First-principles data

[DFT-PBEsol] ordered Ga0.5Al0.5P (P-4m2, tetragonal), +1.5% [001] uniaxial strain: mean transverse strain ε_trans = -0.476 %